| crystal | symmetry | case | functional | remark | result |
|---|---|---|---|---|---|
| removal of PH3 from gaseous SnH2(PH3) to leave SnH2 | - | - | PBE0-D3(BJ)//ωB97X-D3(BJ) | not checked against measurements | bond dissociation energy at 0 K 0.72 eV |
| tetragonal (P42/nmc) HfO2 with Ba on 3.12% of the cation sites and compensating vacancies on 1.56% of the O sites | - | clamped to the polar phase's (111) plane at +3% biaxial strain, in its own lowest orientation, one quasi-random Hf31BaO63 cell | r2SCAN+rVV10 | the tetragonal cell is distorted, and is tetragonal only on average | volume per cation site 34.34 Å³; mean in-plane stress (positive if tensile) 3.9 GPa |
| gas-phase reaction GeCl3(NH2) → GeCl2(NH2) + Cl | - | - | ωB97M-V//PBE0-D3(BJ) | - | bond dissociation enthalpy at 298 K 375.0 kJ/mol; Gibbs energy of reaction at 298 K and 1 bar 334 kJ/mol; Gibbs energy of reaction at 500 K and 1 bar 306 kJ/mol; Gibbs energy of reaction at 700 K and 1 bar 277 kJ/mol |
| quartz (SiO2) | P3221 | Y_Si, charge 0, spin 1/2, about C1 symmetry, nucleus: Si with 4 O at 1.60 to 1.61 Å, 3.53 Å from the atom with the most spin | HSE06 | the isotropic part lacks core polarization | isotropic ²⁹Si hyperfine coupling a 1.70 MHz; axial ²⁹Si hyperfine coupling b (A∥ = a + 2b) -0.42 MHz |
| Mo | Im-3m | V on Mo's site at the top of the slip by 1/2[1-11] on (110) | RPBE on r2SCAN geometries | not checked against measurements | segregation energy (on the site nearest the fault plane, negative if bound) 0.071 eV; segregation energy (on the lowest site near the fault, negative if bound) 0.015 eV |
| amorphous Al2O3 with 7.2 OH groups/nm² | - | I atom (bonded to Ti; accepting an H bond from O; one of 3 alike) of intact adsorbed TiI4, surface concentration Γ = 0.90 nm⁻² | r2SCAN on r2SCAN+rVV10 geometries | one small patch, and a learned potential made the glass; the surface is metastable, as it has a lower form; partly dissociated, with a bond stretched by over 18%; a bond of the surface opens | Bader charge of I (ground state) -0.45 e; Bader charge of I (with the core hole, counting its charge) 0.11 e; adsorbate's gain of Bader electrons with the core hole (which overstates the charge transfer) 0.22; range of the initial-state I 3d5/2 shifts over the like atoms (highest less lowest) 0.20 eV |
| clean Al0.5Ga0.5As(110) surface | - | reaction PH3(g) → PH2* + H* (dissociative adsorption; PH2 goes to the Ga atom and H to the As atom) at two bonded surface atoms (bare Ga and bare As), surface cell area 1.36 nm² | ωB97M-V//r2SCAN+rVV10 | r2SCAN+rVV10 missed its lab check on barriers; one random arrangement of the alloy | activation barrier (from the adsorbed state) 1.70 eV; transition-state energy (relative to the separated reactants) 0.91 eV; reverse barrier 1.44 eV |
| bare monoclinic HfO2(-111) | - | one impact of a neutral 25 eV H atom, incident along the normal, aimed at a point 0.1 Å from the highest Hf atom, on a line that passes 1.69 Å from O at the top and 0.10 Å from Hf 0.9 Å below the top, slab at 0 K, depths below the host's highest atom, negative above it | r2SCAN molecular dynamics | one trajectory, not a mean | gain in potential energy (at 0.1 fs) -0.03 eV; gain in potential energy (at 1 fs) -0.08 eV; gain in potential energy (at 1.9 fs) -0.19 eV; gain in potential energy (at 2.9 fs) 0.10 eV; gain in potential energy (at 3.8 fs) 6.00 eV; gain in potential energy (at 4.7 fs) 24.40 eV |
| 4H-SiC(0001) with a monolayer of F (one on each outermost Si atom) | - | etch step (*C)3SiF + H(g) → (*C)2SiHF + *C• (H• breaking the Si-C back bond, from the Si side), 0.98 nm² supercell | r2SCAN+rVV10 | on the hexagonally stacked one of this polytype's two terraces | zero-point correction to the activation barrier (from the adsorbed state) 0.10 eV; zero-point correction to the transition-state energy (relative to the separated reactants) 0.12 eV; zero-point correction to the adsorption energy before reaction 0.02 eV; zero-point correction to the reaction energy (from the separated reactants to the product) 0.20 eV |
| C | Fd-3m | Cu on C's site, charge -1, 2 unpaired electrons, no free-carrier scattering, 1e20 defects/cm³ | HSE06 (partly with r2SCAN force constants) + T-matrix and Boltzmann transport | the same calculation in r2SCAN missed its lab check on dopants that give free carriers; leaves out scattering by the defect's spin or reorientation; rough, as its spin state depends on the k-points | reduction of the lattice thermal conductivity at 300 K 82 %; added thermal resistivity at 300 K 1.7 m K/kW |
| the reaction C2H2* → CHC* + H* on Ni/Si-terminated NiSi(111) | - | - | rev-vdW-DF2 | not checked against measurements | reaction energy (each species adsorbed separately) 0.70 eV |
| interstitial H2 in a-InGaZnO4 (cooling rate 3 K/ps) | - | mean over sites beside voids | HSE06 (relaxed in HSE06) | a learned potential made the glass; not checked against measurements | lowest single-hop barrier (charge 0, from H2 to one H on metal and a hydroxyl) 0.61 eV; lowest single-hop barrier (charge 0, H2 moves to another place) 0.81 eV |
| the reaction CH3C(CH2)(CH3)N* → CH3C(CH3)N* + CH2* on Si-terminated TaSi2(10-12) | - | - | harmonic transition-state theory on optB88-vdW//rev-vdW-DF2 | the same calculation in rev-vdW-DF2 missed its lab check on barriers; the surface itself rearranges; the barrier may be far too high, as the path may not begin at the reactant's lowest pose | log10 of the backward rate constant in s⁻¹ (300 °C, per site at unit coverages) 2.7 |
| isolated neutral Mg–La atom pair | - | head-on impact, CM-frame energies, lowest electronic state obtained | scalar-relativistic Hartree-Fock | not checked against measurements | distance of closest approach (at 1000 eV) 0.541 Å; distance of closest approach (at 3000 eV) 0.363 Å |
| gaseous ZrCp(NH2) | - | name: amido(cyclopentadienyl)zirconium | r2SCAN-D4//ωB97X-D3(BJ) | not checked against measurements | vertical ionization energy 5.87 eV; adiabatic ionization energy 5.82 eV; vertical electron affinity 0.33 eV |
| gaseous Se(CF3)⁺ | - | triplet, cation of: (trifluoromethyl)selenium | ωB97M-V//ωB97X-D3(BJ) | the singlet is spin-contaminated, so the true gap is probably about twice this | electronic energy of the singlet relative to the triplet 0.42 eV |
| tetragonal (P42/nmc) ZrO2 doped with 12.5 at.% Ce (cation basis) | - | 0% biaxial strain relative to the polar phase's (111) plane, lowest-energy orientation for this phase, one Zr28Ce4O64 SQS cell | r2SCAN | not checked against measurements | mean optical permittivity 5.33 |
| SiH3SiH2 on Si-terminated TiSi(210) (b < c < a setting) | - | - | rev-vdW-DF2 | - | shortest bond from adsorbate Si to surface Si 2.33 Å; shortest bond from adsorbate Si to surface Ti 2.57 Å; shortest bond from adsorbate H to surface Ti 1.89 Å; longest Si-H bond length within the adsorbate 1.62 Å; Si-Si bond length within the adsorbate 2.64 Å |
| reaction chain-C6* → 2 CCC* on Si-terminated MnP-type RhSi(011) (axes b < a < c) | - | chain-C6: a chain of bare carbon atoms | rev-vdW-DF2 | this method missed its lab check | activation barrier from the adsorbed reactant 1.25 eV |
| SiOCN (amorphous, 11 at% H, model formula Si40O40N18C10H14) | - | reaction Si-N + HCl → Si-Cl + H-N of one molecule with one Si-N bond, single representative site, d(Si–N) = 1.72 Å, attacked Si coordination: 2 O + 2 N, leaving N coordination: 3 Si, ∠Si–N–Si = 122° and 127° to the breaking bond | r2SCAN on r2SCAN+rVV10 geometries | not checked against measurements; the glass is a bond-switching model | energy of the molecule beside the bond before it reacts (relative to the free gas and the empty glass) 0.84 eV |
| gaseous Si(OMe)2(OEt) | - | name: ethoxodimethoxosilicon | binary-encounter-Bethe (BEB) theory on Hartree-Fock orbitals with an ωB97M-V threshold | not checked against measurements | total electron-impact ionization cross section at 50 eV 16.0 Å²; total electron-impact ionization cross section at 70 eV 17.5 Å²; total electron-impact ionization cross section at 100 eV 17.5 Å²; total electron-impact ionization cross section at 200 eV 14.4 Å²; total electron-impact ionization cross section at 500 eV 8.65 Å²; total electron-impact ionization cross section at 1000 eV 5.29 Å² |
| bare (111) face of copper | - | tetrakis(dimethylamido)hafnium adsorbed on a full inhibitor layer of pyridine (bound by pyridine → C5H4N* + ½ H2; 4.7 per nm²), less one molecule per cell,, 1.48 nm² surface unit cell | rev-vdW-DF2//r2SCAN+rVV10 | not checked against measurements | molecular adsorption energy (negative if bound) -0.77 eV |
| an isolated pair of neutral Si and Re atoms | - | lowest electronic state found, relative to the separate atoms | scalar-relativistic r2SCAN | not checked against measurements; lacks spin-orbit coupling, which matters here | interaction energy (1.5 Å apart) 10.09 eV; interaction energy (1.6 Å apart) 4.648 eV; interaction energy (1.8 Å apart) -1.241 eV; interaction energy (2 Å apart) -3.393 eV |
| MeOH adsorbed on chlorinated rutile TiO2(110), with 2.6 terminal Cl and 2.6 bridging Cl per nm² | - | 0.87 intact molecules per nm² | HSE06-D3//r2SCAN+rVV10 | not checked against measurements; depends on the slab's thickness | adsorption energy (negative if bound) -1.48 eV |
| 5-atom tantalum cluster supported on monolayer HfS2 in the 1T phase | - | most stable structure located, not reacted with the substrate | rev-vdW-DF2 | the same calculation in r2SCAN+rVV10 missed its lab check; rests on an intact structure that is metastable against reacting with the surface | energy to detach one atom as an isolated adatom 1.46 eV |
| wurtzite AlN | - | v_N–H_i complex, charge 0, Cs symmetry, local vibrational mode: the highest of 3, an asymmetric Al-H-Al stretch | PBEsol at r2SCAN's lattice | rough, as the stretch pulls hard on its neighbours | harmonic wavenumber 2109 cm-1 |
| the gas-phase reaction YCl2(SH) → YCl2 + SH | - | - | PBE0-D3(BJ) | not checked against measurements | bond dissociation enthalpy at 298 K 387.5 kJ/mol; reaction entropy at 298 K and 1 bar 137 J/(mol K) |
| the aqueous reaction Cl2 + GeH2(GeH3)2 → HCl + GeHCl(GeH3)2 | - | undissociated molecules at 1 mol/L in pure water, no explicit solvent | ωB97M-V/SMD//B3LYP-D4 | checked against only a few measurements | Gibbs energy of reaction at 25 °C -261.6 kJ/mol; electronic energy of reaction -265.4 kJ/mol |
| amorphous In-Ga-Zn oxide (In:Ga:Zn = 3:1:1) | - | In atom (neighbours O at 2.05, 2.12, 2.13, 2.15 and 2.35 Å; nearest metal In at 3.10 Å; 2.44 Å from the defect) at interstitial H (charge +1; as a hydroxyl; nearest metals In at 2.4 Å, In at 2.8 Å, Zn at 2.8 Å, In at 2.8 Å and In at 2.9 Å) | HSE06 ΔSCF on r2SCAN geometries | not checked against measurements; a learned potential made the glass; without the cell's charged background, about 0.2 eV higher per unit of positive charge | core-level In 3d binding-energy shift (relative to its element's mean in the defect-free film) 0.28 eV |
| reaction Al(Me-amd)(CH3)* → Al(Me-amd)* + CH3* on Al-terminated RuAl(100) | - | Me-amd: N,N'-dimethylacetamidinate | harmonic transition-state theory on rev-vdW-DF2 | this method missed its lab check on barriers | log10 of the forward rate constant in s⁻¹ (200 °C) 1.6; log10 of the forward rate constant in s⁻¹ (300 °C) 3.7; log10 of the forward rate constant in s⁻¹ (400 °C) 5.2; log10 of the backward rate constant in s⁻¹ (300 °C, per site at unit coverages) 6.3 |
| amorphous Ga-Zn oxide (Ga:Zn = 1:2) | - | Zn atom (neighbours O at 1.87, 1.91 and 1.92 Å; nearest metal Ga at 2.84 Å; 2.53 Å from the defect) at an O vacancy holding one H (charge 0; as H on metal; the missing O was bonded to 2 Ga and 1 Zn; nearest metals Zn at 1.9 Å, Ga at 2.0 Å, Ga at 2.0 Å, Zn at 2.5 Å and Ga at 3.3 Å) | HSE06 on r2SCAN geometries | not checked against measurements; a learned potential made the glass; it may ionize in a larger cell; the isotropic part lacks core polarization; this form is never the stable one in HSE06 | isotropic ⁶⁷Zn hyperfine coupling 54.2 MHz; principal ⁶⁷Zn hyperfine value (smallest in size) 46.8 MHz; principal ⁶⁷Zn hyperfine value (middle in size) 47.7 MHz; principal ⁶⁷Zn hyperfine value (largest in size) 68.0 MHz |
| bare (111) face of rhodium | - | reaction aniline → C6H6N* + H* (by C-H scission), 0.99 nm² surface unit cell | RPBE//r2SCAN+rVV10 | not checked against measurements; its electronic state is in doubt; r2SCAN+rVV10's magnetism here may be an artefact | reaction energy (from the separated reactants to the adsorbed products) 0.14 eV |